First-principles data

GGA-PBEsol gives Co4GeSi3 (P21) a mean atomic volume of 10.9 Å^3/atom. GGA-PBE predicts that WVCN (Pmm2) (at 4 GPa) has a mean atomic volume of 9.6 Å^3/atom. rev-vdW-DF2 predicts that Pb1 Se3 Si1 (#160) has a lattice parameter a of 3.663 Å, a unit cell dimension c of 32.62 Å, a calculated density of 6.205 g/cm³ and an average nearest-neighbor distance of 2.634 Å. AM05 gives TaTiNb2Cu4 (P4mm) (at 16 GPa) an electronic DOS in a window of about ±0.2 eV centered on the Fermi energy of 0.797 states/eV per atom. SevenNet-l3i5+D3(BJ) (machine-learned potential) gives PbSnAs2 (R3m) (+1.6% biaxial strain in the (0001) plane) a mean atomic volume of 34.0 Å^3/atom. PBE+D3(BJ) gives S1 Se3 Sn2 (#164) (pressurized to 1 GPa) a mean atomic volume of 23.9 Å^3/atom. GGA-PBEsol gives a two-dimensional (2D) nanosheet of Ta1 Te4 W1 (biaxial strain ε_∥ = +1%) an average nearest-neighbor distance of 2.741 Å, a thickness t measured between outermost atomic centres of 3.780 Å, a minimum first-shell distance around W of 2.725 Å and a longest center-to-vertex distance in the W coordination polyhedron of 2.749 Å. LDA predicts that Mo1 Te4 W1 (#187) has a formation energy from the elements of -0.20 eV/atom. PET-OMat-S (machine-learned potential) predicts that C1 N2 Zr3 (#12) has a wavenumber of the lowest-lying optical phonon at the Brillouin zone centre (negative if imaginary) of 151.4 cm-1. GGA-PBEsol predicts that Bi3 Sb5 (#160) (biaxial ε_∥ = -1.5%, (0001) plane) has a total energy per atom referenced to zero strain of 4.206 meV/atom and an average of the two in-plane principal stresses (tension taken as positive) of -1.414 GPa. GGA-PBE predicts that cubic BaZrO3 (Pm-3m) (-1.6% biaxial strain in the (110) plane) has an ε_s of 59.4. In the lab, unstrained BaZrO3 (perovskite, Pm-3m) shows a static permittivity of 43 (298 K). GGA-PBE predicts that Ca1 Hf2 Mg1 P4 (#123) has a mean atomic volume of 19.4 Å^3/atom.